InGaAl2P4 (P3m1) by r²SCAN (remark: without LO-TO splitting) => ω_max(Γ) 449 cm-1